Calculated properties

Formula, Space group, Case, Theory, Remark, Result
SnAg₃, Fm-3m, using the Pd₃Sn cell parameters, HSE06, -, N(E) within ~0.2 eV of E_F 0.162 states/eV per atom; average band velocity magnitude at E_F 16.55 10⁵ m/s
Nb2MoSe4Te2, P3m1, -, rVV10, -, N(E) within ~0.2 eV of E_F 0.698 states/eV per atom; spin polarization around the Fermi energy -20.16 %; largest single-site spin moment (m_max) 0.338 μ_B
AlCo₃S₄, I-42m, -, BLYP, -, N(E) within ~0.2 eV of E_F 0.734 states/eV per atom; spin polarization around the Fermi energy -2.29 %; largest single-site spin moment (m_max) 1.968 μ_B
BiIn, P4/nmm, -, AM05, "doubtful: the k-mesh, or the interpolation on it, may be too coarse", N(E) within ~0.2 eV of E_F 0.265 states/eV per atom; average band velocity magnitude at E_F 5.990 10⁵ m/s
AlGaFe, Pmmm, -, LDA, -, N(E) within ~0.2 eV of E_F 0.719 states/eV per atom; average band velocity magnitude at E_F 3.780 10⁵ m/s; largest single-site spin moment (m_max) 0.000 μ_B
beta-AuTi₃, -, -, vdW-DF2, -, N(E) within ~0.2 eV of E_F 1.168 states/eV per atom
Pt₂NbLi, P4/mmm, +2% (001) biaxial strain, r2SCAN, -, N(E) within ~0.2 eV of E_F 0.590 states/eV per atom; average band velocity magnitude at E_F 5.460 10⁵ m/s; E_strain 7.734 meV per atom; direction-averaged in-plane stress σ_ip (positive for tension) 3.813 GPa
Co₄IrTi, F-43m, -, r2SCAN, doubtful, N(E) within ~0.2 eV of E_F 0.743 states/eV per atom; spin polarization around the Fermi energy -29.88 %; largest single-site spin moment (m_max) 1.915 μ_B
Zn₂MnCdBaAs₂O₂, I4mm, using the BaSrMnZn₂As₂O₂ cell parameters, PBEsol, -, N(E) within ~0.2 eV of E_F 0.152 states/eV per atom; spin polarization around the Fermi energy 34.08 %; largest single-site spin moment (m_max) 3.977 μ_B
RuNbO₄, Cmmm, -, r2SCAN, -, N(E) within ~0.2 eV of E_F 0.614 states/eV per atom
Mg3RuPd2Si3, P-62m, -, HSE06, -, N(E) within ~0.2 eV of E_F 0.351 states/eV per atom
Pb₂AlCo₂, P-3m1, -, LDA, -, N(E) within ~0.2 eV of E_F 0.890 states/eV per atom; Voigt–Reuss–Hill shear modulus 21.06 GPa; Hill Young's modulus E_H 56.93 GPa; c11 157.8 GPa; c12 65.86 GPa; c13 42.32 GPa
Pt₄YCa₃, I4/mmm, uniaxial strain ε = +1.5% along [001], AM05, -, N(E) within ~0.2 eV of E_F 0.312 states/eV per atom
PtAg₂Ti, P4/mmm, -, LDA, -, N(E) within ~0.2 eV of E_F 1.261 states/eV per atom; average band velocity magnitude at E_F 2.529 10⁵ m/s; spin polarization around the Fermi energy 15.79 %; largest single-site spin moment (m_max) 0.553 μ_B
Ti₅CuNi₂, Imm2, using the Ni₂CuAl₅ cell parameters, rev-vdW-DF2, -, N(E) within ~0.2 eV of E_F 1.331 states/eV per atom
ZnAl2GeO6, P-6m2, -, LDA, -, N(E) within ~0.2 eV of E_F 0.076 states/eV per atom
Sn₃Au₃CuAg, P3m1, +1.5% (10-10) biaxial strain, vdW-DF2, -, N(E) within ~0.2 eV of E_F 0.363 states/eV per atom
MnP-type PdGe, Pnma, under an applied pressure of 5 GPa, PBEsol, -, N(E) within ~0.2 eV of E_F 0.231 states/eV per atom
Ni₇Si, Fm-3m, uniaxial strain ε = +1.2% along [111], SOGGA, -, N(E) within ~0.2 eV of E_F 1.299 states/eV per atom; spin polarization around the Fermi energy -60.42 %; largest single-site spin moment (m_max) 0.523 μ_B; E_strain 1.567 meV per atom; uniaxial stress σ (positive in tension) 4.218 GPa
Al₂Mg₆Sr, P4/mmm, +0.75% (001) biaxial strain, vdW-DF-cx, -, N(E) within ~0.2 eV of E_F 0.389 states/eV per atom; E_strain 0.428 meV per atom; direction-averaged in-plane stress σ_ip (positive for tension) 0.395 GPa
In₂PdF₅, P4/mmm, -1% (001) biaxial strain, AM05, -, N(E) within ~0.2 eV of E_F 0.073 states/eV per atom
rocksalt CdO, -, uniaxial strain ε = -3% along [001], SCAN, -, N(E) within ~0.2 eV of E_F 0.064 states/eV per atom; E_strain 5.761 meV per atom; uniaxial stress σ (positive in tension) -4.853 GPa
Al₂NiCo, I4/mmm, -, revTPSS, -, N(E) within ~0.2 eV of E_F 0.674 states/eV per atom
Pt₂NpGe₂, I4/mmm, -, r2SCAN, not the ground state, N(E) within ~0.2 eV of E_F 0.818 states/eV per atom; spin polarization around the Fermi energy 8.80 %; largest single-site spin moment (m_max) 3.856 μ_B
Ag₃RhLa₄, Pmm2, -2.25% (100) biaxial strain, HSE06, -, N(E) within ~0.2 eV of E_F 0.664 states/eV per atom; E_strain 5.567 meV per atom; direction-averaged in-plane stress σ_ip (positive for tension) -1.459 GPa
ZnCuPdSr, R3m, -, PBEsol, -, N(E) within ~0.2 eV of E_F 0.416 states/eV per atom; average band velocity magnitude at E_F 6.500 10⁵ m/s
Zr2Ni3Cu3, R32, -, AM05, -, N(E) within ~0.2 eV of E_F 0.433 states/eV per atom
Ni₂CoTa₃Si₃, P3m1, -, BLYP, "doubtful: the average over energy may be far from the value at the Fermi level itself, and can even change the other way", N(E) within ~0.2 eV of E_F 0.484 states/eV per atom
NbW2B6, R-3m, -, rMS-RPBEl, -, N(E) within ~0.2 eV of E_F 0.318 states/eV per atom
Zn4NiAgGa2, P4/mmm, -, MGGAC, -, N(E) within ~0.2 eV of E_F 0.334 states/eV per atom
Pt₃Nb₄Ti, Cmmm, -, PBEsol, -, N(E) within ~0.2 eV of E_F 0.846 states/eV per atom
Ni₄PtCoMn₄, P4/m, -, PBEsol, not the ground state, N(E) within ~0.2 eV of E_F 0.989 states/eV per atom; spin polarization around the Fermi energy 31.09 %; largest single-site spin moment (m_max) 3.020 μ_B; orbital contribution to the magnetic moment of the most magnetic element 0.033 μ_B; Voigt–Reuss–Hill shear modulus 92.08 GPa; Hill Young's modulus E_H 235.9 GPa